Ni3HgAl2 (P4/mmm) was studied in LDA (remark: doubtful: it includes the strain energy of another functional's geometry), where its ΔHf equals -0.4 eV/atom. ordered Cd0.5Hg0.5GeP1.5As0.5 (P1) was studied in r2SCAN, where its ΔHf equals -0.1 eV/atom. NbPtNi2Al4 (R3m) was studied in r2SCAN, where its ΔHf equals -0.6 eV/atom. Within HSE06, SnWS2Se2 (P-3m1) (remark: doubtful: it includes the strain energy of another functional's geometry) is found to have a ΔHf of -0.3 eV/atom. In2AlTe4 (I-4) was studied in MS-B86bl, where its ΔHf equals -0.3 eV/atom. TiNbSb (Pnma) was studied in r2SCAN+rVV10 (remark: doubtful: it includes the strain energy of another functional's geometry), where its ΔHf equals -0.4 eV/atom. Within r2SCAN+SOC, Mo4Se2TeS5 (Cm) (remark: doubtful: it includes the strain energy of another functional's geometry) is found to have a ΔHf of -0.7 eV/atom. Zr4NbGa3 (I4/mmm) was studied in r2SCAN, where its ΔHf equals -0.5 eV/atom. Within PBEsol, AlSiSb (P-3m1) is found to have a ΔHf of 0.1 eV/atom. Within rVV10, C6H21BN3P (Cc) is found to have a ΔHf of -0.2 eV/atom. Within MACE-MPA-0 (machine-learned potential), SbAlO3 (Cm) is found to have a ΔHf of -2.2 eV/atom. Ir2Ag3Cu2 (C2/m) was studied in LDA (remark: doubtful: it includes the strain energy of another functional's geometry), where its ΔHf equals 0.4 eV/atom. Within PBEsol, Pb2Sn3HgTe6 (C2/m) is found to have a ΔHf of -0.3 eV/atom. Within OFR2, Au6NiBi (P4/mmm) is found to have a ΔHf of 0.1 eV/atom. Sn2SeTe (Cm) was studied in HSE06 (remark: doubtful: it includes the strain energy of another functional's geometry), where its ΔHf equals -0.3 eV/atom. ordered Mg0.25Hg0.5Zn0.25Se (Aem2) was studied in MACE-MPA-0 (machine-learned potential), where its ΔHf equals -0.6 eV/atom. Within LDA, TiCo2PtSi5 (P3m1) (remark: doubtful: it includes the strain energy of another functional's geometry) is found to have a ΔHf of -0.7 eV/atom. AgHg2AlSe4 (I-42m) was studied in PBEsol, where its ΔHf equals -0.4 eV/atom. AgBSi4N4 (P-43m) was studied in BLYP, where its ΔHf equals 1.0 eV/atom. Within r2SCAN, W2Nb3Ni (Pmmm) is found to have a ΔHf of 0.3 eV/atom. Within vdW-DF-cx, YFe2Ge2 (I4/mmm) (remark: doubtful: it relaxed to a cell whose proportions differ from the given one's by over 8%) is found to have a ΔHf of -0.5 eV/atom. PdSnBiSb (Pm) was studied in LDA (remark: doubtful: it includes the strain energy of another functional's geometry), where its ΔHf equals 0.1 eV/atom. Within PBEsol, IrCu5 (Cmmm) is found to have a ΔHf of 0.1 eV/atom. Al3B5N5As3 (P3m1) was studied in PET-OMAD-S (machine-learned potential), where its ΔHf equals -0.4 eV/atom.